Simulation summary

Calculations on Au3Mg4Na3Sb2O12 [C2/m, monoclinic] with r2SCAN yield a crystal density of 6.90 g/cc and a cohesive energy E_c of 4.37 eV atom⁻¹.
With r2SCAN+D4, we obtain for Ta2Sc3S10 [C2/m, monoclinic] a crystal density of 4.25 g/cc and an electronic DOS g(E_F) of 0.30 per eV per atom.
With r2SCAN, we obtain for Tl [Fm-3m] a crystal density of 11.39 g/cc, a cohesive energy E_c of 2.07 eV atom⁻¹ and an electronic DOS g(E_F) of 0.593 per eV per atom. In the lab, Tl (P63/mmc) shows a cohesive energy of 182 kJ/mol (0 K). In the lab, Tl (hex, P63/mmc) shows a density of 11.85 g/cm³.
Calculations on K2ZnHfSeS3 [Cm] with r2SCAN yield a crystal density of 4.31 g/cc, an E_hull (compound itself excluded from the hull) of 32 meV per atom and a cohesive energy E_c of 4.09 eV atom⁻¹.
With r2SCAN, we obtain for IrZr24O47 [P1, triclinic] a crystal density of 6.07 g/cc, an E_hull (compound itself excluded from the hull) of 71 meV per atom and a cohesive energy E_c of 7.46 eV atom⁻¹.
With r2SCAN+rVV10, we obtain for BAsO3 [R3, rhombohedral] a crystal density of 3.33 g/cc, an E_hull (compound itself excluded from the hull) of 83 meV per atom and a cohesive energy E_c of 5.44 eV atom⁻¹.
With r2SCAN+rVV10, we obtain for sulvanite-type copper vanadium telluride a crystal density of 6.23 g/cc, an E_hull (compound itself excluded from the hull) of -28 meV per atom and a cohesive energy E_c of 3.68 eV atom⁻¹.
Calculations on Bi7BeCuPd15 [P1, triclinic] with r2SCAN yield a crystal density of 11.93 g/cc, an E_hull (compound itself excluded from the hull) of 76 meV per atom, a cohesive energy E_c of 3.76 eV atom⁻¹ and an electronic DOS g(E_F) of 0.38 per eV per atom.